We ran PBEsol on the (11-20) surface of Rb2RhF6 in P-3m1 (5.9 Å film) and found that its net moment is 0.11 μB/atom.
We ran LDA on a freestanding sheet of monoclinic ZrVSe<sub>4</sub> in P2/m, #10 (1-layer-thick film) and found that its net moment is 0.18 μB/atom.